Calculated properties

bare (0001) face of beta-Si$_3$N$_4$, C atom (bonded to 3 H and N; C-N 1.50 Å; one of 3 alike) of intact adsorbed Hf(NEtMe)4, coverage 0.67 per nm²
functional: r2SCAN ΔSCF on r2SCAN+rVV10 geometries
remark: not checked against measurements; the surface is metastable, as it has a lower form; partly dissociated, with a bond stretched by over 18%
core-level C 1s binding-energy shift relative to C bonded to 3 H and N in gaseous Hf(NEtMe)4, a mean over 4 such atoms: 0.37 eV
initial-state term of the C 1s BE shift, ref. C bonded to 3 H and N in gaseous Hf(NEtMe)4 (average of 4 such atoms): 1.45 eV
ΔBE_final(C 1s) vs. gas-phase TEMAHf, C with 3 H and N neighbours, mean over 4 such atoms: -1.08 eV

adsorbate-free Mo (110) facet, Cl atom (in Cl3OW; bonded to W, and to 3 Mo of the surface) of reacted WOCl4 (split into Cl3OW (on Mo) and Cl (on Mo)), coverage 0.89 per nm²
functional: r2SCAN+rVV10
remark: other products may be lower
r(Cl-W): 2.79 angstrom
minimum Cl–Mo bond distance to the substrate: 2.53 angstrom
max. Cl-Mo bond length (adsorbate-substrate): 2.64 angstrom
z coordinate relative to the highest non-hydrogen atom of the slab without adsorbate: 2.0 angstrom

carbon adatom on CO-precovered iridium (111) (7.8 × 10¹⁴ CO per cm²), 1.03 nm² cell
functional: rev-vdW-DF2
shortest C–Ir bond length between adsorbate and surface: 1.93 angstrom

α-cristobalite SiO$_2$(101) with a surface chlorine density of 4.9 nm⁻², etch step (*O)3SiCl + H2O(g) → (*O)2SiCl(OH) + *OH (H2O breaking the Si-O back bond), 1.63 nm² cell
functional: rev-vdW-DF2//r2SCAN+rVV10
remark: r2SCAN+rVV10 missed its lab check on barriers
activation barrier relative to the adsorbed reactants: 1.25 eV
E$_{TS}$ (relative to separated reactants): 1.04 eV
reverse barrier height: 1.11 eV
ΔE‡_overall (maximum of E$_j$ − E$_i$ with state j after state i): 1.25 eV